With DFT-r2SCAN, we obtain for interstitial Zn in diamond-cubic Ge (space group Fd-3m) (net spin 1 μB at charge +1 and 0 μB at charge 0) (remark: such barriers missed their lab check, and real ones can be far lower) a Marcus activation energy for electron capture by the defect in charge state +1 of 1.66 eV, an E_b,p (classical, CC diagram, q = 0 before capture) of 0.66 eV and a Marcus activation energy for hole capture by the defect in charge state 0 of 0.86 eV.
Calculations on the reaction MoCp2* + O* → Mo(cyclo[CCHCHCHCH])(Cp)* + OH* on Mo(321) with rev-vdW-DF2 (remark: this method missed its lab check; the barrier may be far too high, as the path may not begin at the reactant's lowest pose) yield a reaction barrier referenced to the separately adsorbed reactants of 1.57 eV.
Calculations on a single gas-phase pair of neutral F and Ga atoms (unrestricted formalism, lowest electronic state obtained) with scalar-relativistic r2SCAN yield a number of spin-up minus spin-down electrons with the atoms 0.45 Å apart of 0.00, a number of spin-up minus spin-down electrons with the atoms 0.5 Å apart of 0.00, a number of spin-up minus spin-down electrons with the atoms 0.6 Å apart of 2, a number of spin-up minus spin-down electrons with the atoms 0.7 Å apart of 2, a number of spin-up minus spin-down electrons with the atoms 0.8 Å apart of 2 and a number of spin-up minus spin-down electrons with the atoms 0.9 Å apart of 0.00.
With PBEsol on r2SCAN geometries, we obtain for Ru diffusion by exchange with a vacancy in W (space group Im-3m, no. 229) (on the W sublattice, in a pair with one W vacancy) (remark: not checked against measurements) a migration energy for three-dimensional diffusion of 1.67 eV, a peak energy of the highest impurity–vacancy exchange step, measured from the most strongly bound impurity–vacancy pair of 1.23 eV and a binding energy of the solute–vacancy pair (positive values mean binding) of 0.50 eV.
With DFT-HSE06, we obtain for Ga on Si's site in 4H-SiC (space group P63mc) (4H polytype, charge 0, spin 1/2, on the hexagonal site of Si, about C1 symmetry, nucleus: C with 4 Si at 1.89 to 1.90 Å, 6.05 Å from the atom with the most spin) a ¹³C isotropic hyperfine parameter a_iso of 5.92 MHz, a b(¹³C) (where A∥ = a + 2b) of 7.53 MHz, a spin-up minus spin-down electron count in the atom's Voronoi cell of 0.066 electrons, an integrated s spin density inside the atomic PAW sphere of 0.002 electrons and a spin-up minus spin-down p occupation in the atom's PAW sphere of 0.042 electrons.
With DFT-r2SCAN, we obtain for a Ga atom (neighbours O at 1.86, 1.87 and 1.88 Å; H at 1.57 Å; nearest metal Zn at 3.14 Å; 1.57 Å from the defect) at interstitial H (charge -1; as H on metal; nearest metals Ga at 1.6 Å, Ga at 2.4 Å, Zn at 2.5 Å, Zn at 3.0 Å and In at 3.5 Å) in amorphous In-Ga-Zn oxide (In:Ga:Zn = 2:2:1) (remark: such values missed their lab check; a learned potential made the glass; usually not the lowest form at this charge; includes a lasting rearrangement of the glass) a ⁷¹Ga NMR quadrupolar coupling parameter C_Q of -17.1 MHz and an EFG asymmetry parameter η of 0.70.
With r2SCAN+rVV10, we obtain for monoclinic P21/c Hf0.5Zr0.5O2 (in-plane lattice fixed to the polar phase's (011) plane at -2% biaxial strain, most stable orientation of this phase, one Hf16Zr16O64 special quasirandom structure) an average Bader charge per Hf atom of 2.73 e, an average Bader charge per Zr atom of 2.69 e and an average Bader charge per O atom of -1.35 e.
With r2SCAN-D4/SMD//B3LYP-D4, we obtain for the cleavage of the Ge–H bond in the SiGe cluster model GeH(SiH3)(OH)–H by HF in aqueous solution (adduct-free direct alternative to the lowest reaction path identified, at 1 M etchant with 3 more explicit waters) (remark: this method missed its lab check; ωB97M-V's barriers for Ge and SiGe are far above those from measured etch rates) an activation free energy at 25 °C (largest rise from the reactants or any earlier minimum) of 104.6 kJ mol⁻¹.
Calculations on solid Mg(C6H13N)(C5H5)2 (C6H13N has SMILES NC1CCCCC1) (molecular crystal, space group P21/c, 8 formula units per primitive cell) with PBE0-D4//rev-vdW-DF2 (remark: the same calculation in rev-vdW-DF2 missed its lab check on differences between like compounds; the molecule's bonding changes as it leaves the crystal) yield a ΔE_sub (static, no vibrations) of 123.0 kJ mol⁻¹, a sublimation enthalpy at 298 K, estimated as the static lattice energy magnitude minus 2RT of 118.0 kJ mol⁻¹ and a D4 London dispersion contribution to the sublimation energy (no vibrations) of 110.1 kJ mol⁻¹.
Calculations on one HCl molecule in amorphous carbon-doped silicon oxide (SiCOH) with a methyl/Si molar ratio of one third (represented by Si30C10O55H30) (site of lowest insertion energy in one supercell, nearest atom of the unperturbed glass 2.44 Å from its center, tightest contact H–O 1.92 Å) with r2SCAN on r2SCAN+rVV10 geometries (remark: not checked against measurements; the glass is a bond-switching model) yield an incorporation energy relative to the isolated gas species (negative if bound) of -0.24 eV.
Calculations on an As dangling bond (backed by two Ga and one As) near the interface of Al2O3 on As-terminated GaAs(001) (1.6 Å into the GaAs from interface 2, the lower As-terminated (001) face of GaAs against Al2O3, total charge 0, reaction: As-H → bare As + H in a nearby bond) with HISS (remark: one path at one site in one model; the bonds that change differ from those named; not checked against measurements) yield a reaction energy of -0.49 eV.
Calculations on the gas-phase electron-impact dissociative ionization e + AsHF → AsF⁺ + H + 2e with PBE0-D3(BJ)//ωB97X-D3(BJ) (remark: not checked against measurements) yield a reaction threshold energy from thermochemistry at 0 K of 12.12 eV.
Calculations on gaseous IrClBr2 (name: dibromochloroiridium) with ωB97M-V//ωB97X-D3(BJ) yield a weight of Ir-centered 5d orbitals in the vertical-ionization hole orbital of 63 %, a weight of Br-centered 4p orbitals in the vertical-ionization hole orbital of 34 % and an rms radius of the hole orbital for vertical ionization of 1.7 angstrom.
With DFT-r2SCAN, we obtain for an O atom (bonded to 2 In and 2 Zn; 3.20 Å from the defect) at an O vacancy (charge 0; the missing O was bonded to 2 In and 2 Zn; nearest metals Zn at 1.5 Å, In at 1.9 Å, In at 2.4 Å, Zn at 2.6 Å and Zn at 3.0 Å) in amorphous In-Zn-O with In:Zn = 1:3 (remark: such values missed their lab check; a learned potential made the glass; it may ionize in a larger cell; includes a lasting rearrangement of the glass; the sign means little, as η is near 1) a C_Q(¹⁷O) of -2.95 MHz and an EFG asymmetry parameter η of 0.94.
Calculations on the aqueous cleavage of the Si-O bond of Si(OH)2F-OSi(OH)3 (a cluster model of SiO2) by NH3 (3 further explicit waters, etchant at 1 mol/L, associative path) with PBE0-D3(BJ)/SMD//B3LYP-D4 (remark: this method missed its lab check) yield a complexation free energy at 25 °C (reactant complex minus separated reactants) of -5.6 kJ mol⁻¹, a G_rel of the 1st TS (forming Si–N bond, 25 °C, zero at separated reactants) of 33.5 kJ mol⁻¹, a Gibbs free energy at 25 °C of adduct intermediate Int1 referenced to the infinitely separated reactants of 12.4 kJ mol⁻¹, a ΔG‡(TS2) with respect to the separated reactants for Si–O bond formation at 25 °C of 59.9 kJ mol⁻¹, a Gibbs free energy change from the separated reactants to the second intermediate, an adduct, at 25 °C of 50.8 kJ mol⁻¹ and a Gibbs energy ΔG of transition state 3 (involving 3 hydrogen transfers) at 25 °C referenced to the reactants at infinite separation of 81.8 kJ mol⁻¹.
Calculations on strontium-doped tetragonal ZrO2 (space group P42/nmc) with Sr on 3.12% of its cation sites and compensating vacancies on 1.56% of its O sites (in-plane lattice fixed to the polar phase's (111) plane at +1% biaxial strain, most stable orientation of this phase, one Zr31SrO63 special quasirandom structure) with DFT-r2SCAN (remark: not checked against measurements; the tetragonal cell is distorted, and is tetragonal only on average) yield an ε_∞ (mean) of 4.96.
With scalar-relativistic r2SCAN, we obtain for a single gas-phase pair of neutral Ag and Sb atoms (lab energies for Sb on stationary Ag, classical scattering off the repulsive wall of the lowest electronic state found) (remark: not checked against measurements) a nuclear stopping power per unit atomic number density at 213 eV of 571 eV Å², a nuclear stopping power per unit atomic number density at 639 eV of 1130 eV Å², a nuclear stopping power per unit atomic number density at 2129 eV of 2100 eV Å² and a nuclear stopping power per unit atomic number density at 6386 eV of 3450 eV Å².
Calculations on an In atom (bonded to 6 O and 1 H; to 6 O without the defect; 1.98 Å from the defect) at interstitial H (charge -1; as H on metal; nearest metals Zn at 1.8 Å, In at 2.0 Å, Zn at 2.1 Å, Ga at 3.1 Å and Ga at 3.4 Å) in amorphous phase of InGaZnO4 (3 K/ps quench) with HSE06 on r2SCAN geometries (remark: such values missed their lab check, which had only other elements; a learned potential made the glass; usually not the lowest form at this charge; includes a lasting rearrangement of the glass; the sign means little, as η is near 1) yield a ¹¹⁵In NQCC (C_Q) of -149 MHz.
With scalar-relativistic r2SCAN, we obtain for a single gas-phase pair of neutral Ca and Cd atoms (positive sign corresponds to δ+ on Cd, lowest electronic state obtained) a dipole moment μ at an interatomic distance of 0.25 Å of 1.41 D, a dipole moment μ at an interatomic distance of 0.3 Å of -2.47 D, a dipole moment μ at an interatomic distance of 0.35 Å of -3.18 D, a dipole moment μ at an interatomic distance of 0.4 Å of -4.53 D, a dipole moment μ at an interatomic distance of 0.45 Å of -4.50 D and a dipole moment μ at an interatomic distance of 0.5 Å of -3.49 D.
Calculations on the gas-phase dissociation GaH → Ga + H with PBE0-D3(BJ)//ωB97X-D3(BJ) (remark: not checked against measurements) yield a BDE at 0 K of 2.68 eV.
With r2SCAN on r2SCAN+rVV10 geometries, we obtain for an S atom (bonded to H and C, and to Ru of the surface; donating an H bond to O) of intact adsorbed EtSH on (2×2)-O/Ru(0001) (0.25 ML, hcp hollow) (surface coverage 0.99 nm⁻²) a Bader atomic charge q(S) in the electronic ground state of 0.00 e, a net Bader charge of the core-ionized sulfur atom, core-hole charge included of -0.13 e and an extra electrons in the adsorbate's Bader volumes with the core hole relative to the ground state (overestimate of charge transfer) of 0.61.
Calculations on free-standing 2H-WSe2 monolayer with Cu at the Se site with rev-vdW-DF2 (remark: a lower bound, as the guest's own compounds aren't counted; not checked against measurements) yield an E_f (q = 0, W-rich, μ_Cu = μ(fcc Cu)) of 2.70 eV and an E_f (q = 0, Se-rich, μ_Cu = μ(fcc Cu)) of 3.44 eV.
With optB88-vdW//rev-vdW-DF2, we obtain for the reaction MoCl5* → MoCl4* + Cl* on Si-terminated Mo5Si3(110) (remark: this method puts whole depositions too far uphill; a bond is so stretched that an adsorbate may be little more than its pieces) a ΔE of reaction with adsorbates at infinite separation of -1.16 eV.
With one-shot HSE06 on r2SCAN+rVV10 orbitals and geometries, we obtain for an isolated MgO(210) slab of 16 cation planes built from the B1 (Fm-3m) phase (2×1 surface unit cell, area 39 Å², H2O adsorbed on both sides, 4 on each) (remark: not checked against measurements; sensitive to the arrangement of H) an IE shift vs. bare film (from bulk E_v, avg. of both faces) of -1.48 eV.
Calculations on a single gas-phase pair of neutral Ne and Cr atoms (unrestricted formalism, lowest electronic state obtained) with scalar-relativistic ωB97M-V (remark: unlike r2SCAN's) yield a number of spin-up minus spin-down electrons with the atoms 1.6 Å apart of 4 and a number of spin-up minus spin-down electrons with the atoms 1.8 Å apart of 4.
Calculations on an adatom of Cl on free-standing monolayer 1T-SnS2 with DFT-HSE06 (remark: such sites, shapes and spins missed their lab check) yield a μ_spin, net, at charge +1 of 0.0 Bohr magnetons, a nearest-neighbour Cl–S distance in charge state +1 of 1.99 angstrom, a Δz of Cl above the outermost atomic plane (q = +1) of 1.95 angstrom, a Bader charge of the Cl atom in charge state +1 of -0.16 e, a μ_spin, net, at charge 0 of 1 Bohr magnetons and a nearest-neighbour Cl–S distance in charge state 0 of 2.42 angstrom.
With ωB97M-V//PBE0-D3(BJ), we obtain for the gas-phase reaction Al(iPr)3 → Al(iPr)2 + iPr (remark: not checked against measurements) a bond dissociation enthalpy at 298 K of 304.0 kJ mol⁻¹, a Gibbs free energy of reaction at 298 K and 1 bar of 248 kJ mol⁻¹, a Gibbs free energy of reaction at 500 K and 1 bar of 208 kJ mol⁻¹ and a Gibbs free energy of reaction at 700 K and 1 bar of 169 kJ mol⁻¹.
Calculations on zinc blende AlN with Si on 12.5% of the cation sites and compensating vacancies on 4.17% of the cation sites (stress-free, one quasi-random Al40Si6N48 cell) with r2SCAN+rVV10 (remark: not checked against measurements) yield an energy relative to the wurtzite phase of 50.2 meV per formula unit.
With LC-ωPBE-D3(BJ)/SMD//B3LYP-D4 with no outer waters, we obtain for the aqueous conversion of [In(NH2OH)3(H2O)3]³⁺ (octahedral, singlet, ligand bound by 3 O on N, protonated at amine N ×3) to [In(NH2OH)3(H2O)4]³⁺ (pentagonal bipyramidal, singlet, ligand bound by 3 O on N, protonated at amine N ×3) (balanced by liquid water; ligand, in any protonation state: hydroxylamine) (remark: not checked against measurements) a standard Gibbs energy change at 25 °C of 23.8 kJ mol⁻¹.
With LC-ωPBE-D3(BJ)/SMD//B3LYP-D4 with no outer waters, we obtain for the aqueous conversion of [Ti(C6H4NO2)(OH)3(H2O)] (distorted octahedral, singlet, ligand bound by 1 carboxyl O and 1 ring N) to [Ti(C6H4NO2)(OH)3] (trigonal bipyramidal, singlet, ligand bound by 1 carboxyl O and 1 ring N) (balanced by liquid water; ligand, in any protonation state: picolinate) (remark: not checked against measurements) a standard Gibbs energy change at 25 °C of 2.1 kJ mol⁻¹.
With HSE06 (partly with r2SCAN force constants) + T-matrix and Boltzmann transport, we obtain for Co on B's site in cubic BAs (space group F-43m) (charge -1, 3 unpaired electrons, no free-carrier scattering, 1e20 defects/cm³, 300 K, relaxation-time approximation) (remark: the same calculation in r2SCAN missed its lab check on dopants that give free carriers; leaves out scattering by the defect's spin or reorientation; from a small supercell, whose images affect the defect strongly) a frequency below which phonons carry 50% of the heat of 3.0 THz and a phonon mean free path (MFP) at which cumulative κ reaches 50% of the total of 230 nm.
With DFT-r2SCAN, we obtain for an O atom (bonded to 4 In; 2.84 Å from the defect) at an O vacancy holding two H (charge 0; as two H on metals; the missing O was bonded to 1 In and 2 Ga; nearest metals Ga at 1.8 Å, In at 2.1 Å, Ga at 2.9 Å, Ga at 3.0 Å and Ga at 3.3 Å) in amorphous In-Ga-O with In:Ga = 1:1 (remark: such values missed their lab check; a learned potential made the glass; includes a lasting rearrangement of the glass) a C_Q(¹⁷O) of 1.84 MHz and an EFG asymmetry parameter η of 0.19.